crystal, system, theory, remark, Bader charge of Cu (ground state) [e], "Bader charge of Cu (with the core hole, counting its charge) [e]"
bare Cu2O(111), "surface Cu atom (bonded to O, and to O of the adsorbate; 0.6 Å below the adsorbate-free surface's top heavy atom) beside intact adsorbed MeOH, coverage 0.81 per nm²", r²SCAN on r²SCAN+rVV10 geometries, "another termination may be more stable; the surface is metastable, as it has a lower form; includes a rearrangement of the slab", 0.56, 1.13